Calculated properties

crystal; space group; system; method; remark; hole mass (harmonic mean over directions) [m_e]
Mg₆S₃SeTe₂; Cm, monoclinic; -; r²SCAN; doubtful; 0.607
BiMn₂Na₃O₆; C2, monoclinic; (001)-plane biaxial strain: +1.5%; EV93; doubtful; 1.914
Mg2Zn5S5Se2; R3m; -; PBEsol; -; 0.404
LiCdCl3; C2/m; -; r²SCAN+rVV10; -; 1.608
Y₂LaO₄I; P4/mmm, tetragonal; -; BEEF-vdW; doubtful; 1.446
Ruddlesden-Popper Sr2SnO4; I4/mmm; -; PBEsol; -; 1.311
CB₄Cl₆O; R3m, rhombohedral; under 1.5 GPa; r²SCAN+D4; doubtful; 5.675
WZnO₄; P2/c, monoclinic; under 5 GPa; r²SCAN; doubtful; 1.619
AlN; Fm3̄m, cubic; -; PBEsol; -; 0.578
Sc₂CdCs₄Cl₁₂; R3̄m, rhombohedral; -; MS0; doubtful; 2.080
NbAl₃O₇; Pnma, orthorhombic; -; LDA; -; 3.334
LaNa₂SbTe₃S; Pm, monoclinic; -; r²SCAN+D3(BJ)+SOC; -; 0.523
Sc₂GeO₄; R3̄m, rhombohedral; under 3 GPa; r²SCAN; -; 2.288
ordered Mg₀.₄Zn₀.₆S; I4̄m2, tetragonal; same cell size and shape as Mg₂Cd₃S₅; r²SCAN; -; 0.536
La₂LuYO₆; P3̄m1, trigonal; -; r²SCAN; doubtful; 4.387
C₁₄H₁₂Cl₆Si₂; P1̄, triclinic; under 1.5 GPa; r²SCAN+D3(BJ); doubtful; 2.546